Computed values

At the HSE06 on r2SCAN geometries level, an O atom (bonded to 1 Ga and 2 Zn; 3.46 Å from the defect) at interstitial H (charge +1; as a hydroxyl; nearest metals Ga at 2.4 Å, Zn at 2.5 Å, Ga at 2.7 Å, Ga at 3.4 Å and Zn at 3.5 Å) in InGaZnO4 in a low-density amorphous state at 5.24 g/cm³ (remark: such values missed their lab check; a learned potential made the glass) shows an electric quadrupole coupling constant C_Q of the O-17 nucleus of 5.10 MHz.